We ran PBEsol on a Nb_Ta[0] center (next to 8 W) in Ta3NbW8 (P3m1) (36-atom host supercell) and found that its near-Fermi-level density of states (DOS, window half-width ≈ 0.4 eV) is 0.486 states/eV per atom.

When the Mg2AuSn(110) surface (P4/mmm) (6.9-Å-thick slab) is calculated with HSE06 (remark: doubtful: it includes the strain energy of another functional's geometry), the surface energy is 0.69 J/m2.

When the (11-20) surface of Hf3RhS6 (R-3) (9.1 Å film) is calculated with r2SCAN, the surface energy is 0.72 J/m2.

When a Sn_Ga center in ScRu2Ga2 (P4/mbm) (1-in-12 replacement) is calculated with r2SCAN+D3(BJ)-ATM, the substitutional energy is 0.97 eV.

When the La2NBi(100) surface (P4/nmm) (4.8-Å-thick slab) is calculated with BEEF-vdW, the CBM depth below vacuum is 2.87 eV.

We ran HSE06 on the Ir2RhCo3(11-20) surface (P3m1) (5.3-Å-thick slab) and found that its total magnetic moment per atom is 1.31 μB/atom.

We ran r2SCAN on a Mn_Cr center (site 2 of 2) in LaCr4Se8 (R-3m) (1-in-8 replacement) (remark: doubtful: it includes the strain energy of another functional's geometry) and found that its substitutional energy is -0.05 eV.

When the In2Al3P2As3(100) surface (C2) (18.2-Å-thick slab) is calculated with HISS, the computed bandgap is 2.00 eV.